DFT results

PET-OMAD-S (machine-learned potential) predicts that PdCu₃Au in Cm, no. 8 has a shear modulus (Hill average) of 41.77 GPa, a Young's modulus (Hill average) of 115.4 GPa, a highest zone-centre vibration of the computed cell of 213.0 cm⁻¹, an energy of mixing from PdCu4 and PdAu4 in the I4/m structure of -15.25 meV/atom, a Poisson's ratio (Hill average) of 0.382 and a longitudinal speed of sound in a polycrystal of 4.191 km/s.
GGA-PBEsol gives K2I3Br in C2/m a volume of 50 Å³/atom.
optB88-vdW predicts that the (1 0 0) surface of ZrRuAl in Cmcm, no. 63 (8.2 Å thick film) has a work function of 4.1 eV.
rev-vdW-DF2 predicts that the (001) surface of tetragonal CsO2 in I4/mmm (17.9 Å film) has a density of states within about 0.2 eV of the Fermi level of 2.352 states/eV per atom.
DFT-LDA predicts that MgHfPtPd in F4̄3m, no. 216 has a density of states within about 0.4 eV of the Fermi level of 0.549 states/eV per atom.
r²SCAN predicts that Na on a lattice site (NaCr) (12-fold site) in Cr in Pm3̄n, no. 223 (on 1 of 32 sublattice sites) has a density of states within about 0.4 eV of the Fermi level of 0.832 states/eV per atom.
r²SCAN gives an In atom occupying a Pd lattice site (InPd) (site 3 of 4) in Nb₂PtPd₉ in P4/mmm, no. 123 (on 1 of 18 sublattice sites) a density of states within about 0.4 eV of the Fermi level of 0.716 states/eV per atom.
GGA-PBEsol gives the (101̄0) surface of Cs₃ClBr₂ in P3̄m1, no. 164 (17.4 Å thick film) an ionization energy of 4.7 eV.